First-principles data

At the r2SCAN on HSE06 geometries level, a N_{O}-Ta_{Hf} pair in m-hafnium oxide (charge +1, spin 1/2, on the O site with 3 Hf at a mean 2.08 Å, about C1 symmetry, nucleus: O with 3 Hf at 2.03 to 2.16 Å, 2.8 Å from the atom with the most spin) (remark: this charge is never the stable one; in a test radical the isotropic part was over 25% off the all-electron value) shows a ¹⁷O isotropic hyperfine coupling constant of -11.3 MHz and an A_dip(¹⁷O) (A∥ = A_iso + 2A_dip) of -5.55 MHz. According to HSE06-D3(BJ) on r2SCAN+rVV10 geometries, single-layer GaSe-structured InTe atop a polar single layer of α-In2Se3-structured Ga2Se3 (√3×√3 on 2×2 cells, rotated by 30°, the polar layer strained to fit, the polar layer's dipole towards GaSe-type InTe, which lies on its fourfold side) (remark: not checked against measurements) has an out-of-plane electrostatic potential difference Δφ, vacuum above minus below of 1.324 V. According to r2SCAN+rVV10, a surface Rh atom (bonded to 9 Rh, and to Cl of the adsorbate; level with the adsorbate-free surface's top heavy atom; one of 5 alike) beside the adsorbed product of the step MoOCl4 → MoOCl3* + Cl* on clean Rh(111) (surface coverage 1.01 nm⁻²) (remark: the product may have lower forms) has a shortest Rh–Rh bond length of 2.62 Å, a longest Rh–Rh bond length of 2.76 Å and a Rh(surface)-Cl(adsorbate) bond distance of 2.45 Å. At the r2SCAN + transition-state theory with a kT/h prefactor level, a Si dangling bond (backed by three O) near the interface of SiO2 on Si(001) (model 2) (2.6 Å into the amorphous SiO2 from interface 1, total charge +1, reaction: Si-H → bare Si + H on a nearby anion) (remark: one path at one site in one model; the products have a lower arrangement; the same calculation in HSE06 missed its lab check) shows a decadic logarithm of the ZPVE-corrected rate constant of the reverse reaction in s⁻¹ at 125 °C of 9.0 and a decadic logarithm of the ZPVE-corrected rate constant of the reverse reaction in s⁻¹ at 400 °C of 10.8. At the DFT (r2SCAN) level, an O atom (bonded to 1 In and 2 Zn; 2.74 Å from the defect) at interstitial H (charge +1; as a hydroxyl; nearest metals Zn at 2.4 Å, Zn at 2.5 Å, Zn at 2.6 Å, Ga at 2.9 Å and Zn at 3.2 Å) in amorphous In-Ga-Zn-O (In:Ga:Zn = 2:1:3) (remark: not checked against measurements; a learned potential made the glass; includes a lasting rearrangement of the glass; without the cell's charged background, about 0.2 eV higher per unit of positive charge; with the core hole its sign may differ) shows an initial-state O 1s core-level binding energy shift relative to the O average in the defect-free film of -0.71 eV and an initial-state contribution to the O 1s binding energy shift, referenced to the same atom with no defect present of 0.04 eV. According to DFT (r2SCAN), Cu interstitial at the As core of the perfect 60° dislocation in AlAs (aluminum arsenide) (space group F-43m, No. 216) (Burgers vector 1/2⟨110⟩, line along ⟨110⟩, glide plane (111), core structure: glide set, with a 5/7 ring and a single period, one defect per 16.1 Å of line) has a Cu nearest-neighbour distance at the dislocation core (q = +1) of 2.27 Å, a net atomic charge of Cu at the dislocation core from Löwdin population analysis, charge state +1 of 0.72 e, a separation between the most favourable binding site and the centre of the dislocation core in charge state +1 of 0.7 Å and an excess Voronoi cell volume in the defect-free core at its preferred segregation site (charge state +1) of 0.5 %. At the r2SCAN+rVV10 level, antipolar orthorhombic (Pbca) ZrO2 with La on 6.25% of the cation sites and H on 3.12% of the anion sites (stress-free, one quasi-random Zr30La2O62H2 cell) (remark: not checked against measurements) shows a min(a_pc, b_pc, c_pc) of 5.064 Å, a b_pc (a_pc ≤ b_pc ≤ c_pc) of 5.121 Å and a longest pseudocubic lattice constant of 5.282 Å. At the r2SCAN on HSE06 geometries level, a B_{Si}-Li_{i} pair in α-quartz silica (charge -1, spin 1/2, about C1 symmetry, nucleus: O with 2 Si at 1.59 to 1.66 Å, 1.66 Å from the atom with the most spin) (remark: this charge is never the stable one; in a test radical the isotropic part was over 25% off the all-electron value) shows a ¹⁷O isotropic hyperfine coupling constant of -26.9 MHz and an A_dip(¹⁷O) (A∥ = A_iso + 2A_dip) of -3.26 MHz.